Computed values

Q: What does optB88-vdW on rev-vdW-DF2 geometries give for an ordered monolayer of the phosphonic acid C11H26NO3P (R-PO(OH)2 → RPO3H* + ½ H2, R = 11-aminoundecyl) on bare Cu(111) (3.64 molecules per nm², 1 per cell) (remark: this kind of calculation missed its lab check; such changes were mostly too negative; noisy by about 0.05 eV)?
A: The ΔΦ is -1.88 eV.

Q: What does r2SCAN+rVV10 give for (La, Cl) co-doped anatase TiO2 (1 La_Ti + 1 Cl_O in 8 f.u.) (lowest arrangement found, stress-free, space group Cm, the ideal anatase cell's axes a ≤ b) (remark: this method missed its lab check; the anatase cell is partly reconstructed; its symmetry isn't settled)?
A: The polar soft-mode frequency ωSM along a is 298 cm-1, the b-axis soft-mode frequency is 247 cm-1, the soft-mode wavenumber along c is 274 cm-1, the soft-mode share of the a-axis lattice permittivity is 0.37, the proportion of the ionic dielectric response along b arising from the soft phonon is 0.13 and the relative contribution of the soft mode to the lattice dielectric constant along c is 0.13.